At the DD-PBE0 on r²SCAN geometries level, an extra Ru atom in amorphous WO3 (charge +4, Fermi level at mid-gap, mean over cells' lowest sites) (remark: not checked against measurements; a learned potential made the glass; the glass settled further in some cells) shows a solution energy (against a free Ru atom) of -8.07 eV.

According to RPBE on r²SCAN geometries, an interstitial In atom (In_i) in niobium mononitride (NbN) in P-6m2, hexagonal (remark: not checked against measurements; it pushes an atom of Nb off its site) has a solution energy (against bulk In) of 13.50 eV.

According to PBEsol on r²SCAN geometries, Os at the Al position (Os_Al) in copper dialuminide (CuAl2) in I4/mcm, tetragonal (remark: not checked against measurements) has a solution energy (against bulk Os and bulk Al) of 0.83 eV.

According to optB86b-vdW on r²SCAN geometries, Si on Mo's site in Mo3Al in Pm-3n (rich limits set by the pure elements or spontaneous vacancies, ignoring other compounds) (remark: not checked against measurements) has a solution energy (Mo-rich, Si from bulk Si) of 1.05 eV and a solution energy (Al-rich, Si from bulk Si) of 0.74 eV.

At the RPBE on r²SCAN geometries level, interstitial Ag in ZrB2 in P6/mmm (remark: not checked against measurements; may not be converged with the cell's size; it pushes an atom of B off its site) shows a solution energy (against bulk Ag) of 9.48 eV.

At the PBEsol on r²SCAN geometries level, La at the Ti position (La_Ti) in titanium diboride (TiB2) in P6/mmm, hexagonal (rich limits set by the pure elements or spontaneous vacancies, ignoring other compounds) (remark: not checked against measurements; may not be converged with the cell's size) shows a solution energy (Ti-rich, La from bulk La) of 7.36 eV and a solution energy (B-rich, La from bulk La) of 3.97 eV.

At the DFT (r2SCAN) level, interstitial B in NbSi2 in P6222 (most stable site, B next to 4 Si and 4 Nb, B taken from B2H6 with release of H2) (remark: not checked against measurements) shows a solution energy (without zero-point energy) of 1.06 eV and a solution energy (with zero-point energy) of 0.73 eV.

At the RPBE on r²SCAN geometries level, Ga on Ta's site in Ta2N in P-31m (remark: not checked against measurements) shows a solution energy (against bulk Ga and bulk Ta) of 2.33 eV.

According to PBEsol on r²SCAN geometries, an interstitial vanadium atom in moly disilicide (MoSi2) in I4/mmm, tetragonal (remark: not checked against measurements; may not be converged with the cell's size) has a solution energy (against bulk V) of 5.99 eV.

At the DD-PBE0 on r²SCAN geometries level, Ni_i in amorphous Nb2O5 (charge 0, mean over cells' lowest sites) (remark: not checked against measurements; a learned potential made the glass; charge or spin leaves the guest in some cells; an electronic state is unsure) shows a solution energy (against a free Ni atom) of -2.57 eV.

According to DFT (r2SCAN), Nb on Mo's site in MoN in Pnma (rich limits set by the pure elements or spontaneous vacancies, ignoring other compounds) (remark: not checked against measurements; the perfect host can distort, which makes this less sure) has a solution energy (Mo-rich, Nb from bulk Nb) of -1.25 eV and a solution energy (N-rich, Nb from bulk Nb) of -2.27 eV.

At the optB86b-vdW on r²SCAN geometries level, Cr at the Ti position (Cr_Ti) in pentatitanium trisilicide (Ti5Si3) in P6_3/mcm, hexagonal (the lowest of the inequivalent sites) (remark: not checked against measurements) shows a solution energy (against bulk Cr and bulk Ti) of 0.49 eV.